1. hydroxylated α-cristobalite SiO2(101) (single silanols, 4.9 OH/nm²), N atom (in C7H12HfNO; bonded to 2 C and Hf) of the adsorbed product of the step O-Hf(C5H5)(NMe2)2* + H2O → O-Hf(C5H5)(NMe2)(OH)* + HNMe2 (earlier: HfCp(NMe2)3 binds at O-H and loses NMe2 as HNMe2), coverage 0.61 per nm²: PBEsol ΔSCF on r²SCAN+rVV10 geometries (remark: not checked against measurements; the product may have lower forms) N 1s BE shift with respect to N attached to 2 C and one Hf in the free CpHf(NMe2)3 molecule 0.47 eV